Simulation summary

Ga4Pt5Y2 (space group Fmmm, no. 69) | r2SCAN meta-GGA | states at the Fermi level: 0.39 per eV per atom
CuNi5Co2 (space group Immm, no. 71) | r2SCAN meta-GGA | states at the Fermi level: 0.87 per eV per atom
RhPt2Zn (space group P4/mmm) | r2SCAN meta-GGA | states at the Fermi level: 0.57 per eV per atom
Mg14HfNb (space group Amm2) | r2SCAN meta-GGA | states at the Fermi level: 0.51 per eV per atom
InPd2Sb (space group P21/c, no. 14) | r2SCAN meta-GGA | states at the Fermi level: 0.25 per eV per atom
TiCuAu2 (space group Pmmm) | r2SCAN meta-GGA | states at the Fermi level: 0.42 per eV per atom
Zn5AuNi2Mg2 (space group P4/mbm, no. 127) | r2SCAN meta-GGA | states at the Fermi level: 0.35 per eV per atom
Nb15Ti (space group Pm-3m, no. 221) | r2SCAN meta-GGA | states at the Fermi level: 1.43 per eV per atom
GaRh2YGe (space group I4mm, no. 107) | r2SCAN meta-GGA | states at the Fermi level: 0.36 per eV per atom
RuMo (space group C2/m, no. 12) | r2SCAN meta-GGA | states at the Fermi level: 0.59 per eV per atom
AuMgBiTe3 (space group P21/m, no. 11) | r2SCAN+rVV10 | states at the Fermi level: 0.26 per eV per atom
Sc4Mg5In (space group C2/m) | r2SCAN meta-GGA | states at the Fermi level: 0.67 per eV per atom